* c-boron nitride, (110) facet, 16.7 Å slab: DFT-PBE electron affinity 4.17 eV [experiment: BN (cubic, F-43m): electron affinity -0.3 eV]
* La3SiI5 (space group P-1), (001) surface, 9.1 Å film: DFT-HSE06 electron affinity 3.24 eV